formula  system  functional  remark  result
polar Pca2₁ ZrO₂ with cation-site fractions of 6.25% Y and 3.12% Mo  stress-free, one quasi-random Zr29Y2MoO64 cell, lowest unconstrained path found for polarization reversal in 32 formula units  DFT-PBEsol  not checked against measurements  switching barrier Eb 21.6 meV per formula unit
polar orthorhombic (Pca21) Hf0.5Zr0.5O2 with Sr on 6.25% of the cation sites and compensating vacancies on 3.12% of the O sites  (111) film at 0% biaxial strain, one quasi-random Hf15Zr15Sr2O62 cell, uniform polarization reversal with the polar and spacer layers swapping roles  DFT-PBEsol  not checked against measurements  switching barrier Eb 53.9 meV per formula unit; energy offset of the reversed-polarization state from the starting state, without dopant migration 51.8 meV per formula unit; ½ΔP on switching, c-axis component 39.5 μC/cm2
polar orthorhombic (Pca21) Hf₀.₅Zr₀.₅O₂ with Be on 3.12% of the cation sites and compensating vacancies on 1.56% of the O sites  (001) film at -2% biaxial strain, one quasi-random Zr16Hf15BeO63 cell, lowest unconstrained path found for polarization reversal in 32 formula units  HSE06 on r²SCAN+rVV10 geometries  not checked against measurements  switching barrier Eb 27.5 meV per formula unit
wurtzite AlN co-doped with Be (4.17% of cation sites) and Sn (4.17% of cation sites)  stress-free, one quasi-random Al44Be2Sn2N48 cell, lowest unconstrained path found for polarization reversal in 48 formula units  r²SCAN+rVV10  not checked against measurements  switching barrier Eb 90.4 meV per formula unit
polar orthorhombic (Pca21) ZrO2 with Y on 6.25% of the cation sites and W on 3.12% of the cation sites  stress-free, one quasi-random Zr29Y2WO64 cell, lowest unconstrained path found for polarization reversal in 32 formula units  DFT (LDA)  not checked against measurements  switching barrier Eb 23.3 meV per formula unit
wurtzite AlN co-doped with Li (4.17% of cation sites) and Hf (8.33% of cation sites)  stress-free, one quasi-random Al42Hf4Li2N48 cell, uniform polarization reversal through the layered hexagonal structure  DFT-r2SCAN  not checked against measurements  switching barrier Eb 169.4 meV per formula unit; energy offset of the reversed-polarization state from the starting state, without dopant migration 0.2 meV per formula unit; ½ΔP on switching, c-axis component 128.0 μC/cm2
polar orthorhombic (Pca21) HfO₂ with Er on 6.25% of the cation sites and compensating vacancies on 1.56% of the O sites  (111) film at -2% biaxial strain, one quasi-random Hf30Er2O63 cell, uniform polarization reversal with the polar and spacer layers swapping roles  DFT-r2SCAN  not checked against measurements  switching barrier Eb 59.3 meV per formula unit; energy offset of the reversed-polarization state from the starting state, without dopant migration 16.9 meV per formula unit; ½ΔP on switching, c-axis component 51.6 μC/cm2
Ge-doped wurtzite Zn₀.₆₇Mg₀.₃₃O with Ge on 4.17% of cation sites and charge-compensating vacancies on 4.17% of cation sites  stress-free, one quasi-random Zn28Mg16Ge2O48 cell, uniform polarization reversal through the layered hexagonal structure  HSE06 on r²SCAN+rVV10 geometries  not checked against measurements  switching barrier Eb 40.8 meV per formula unit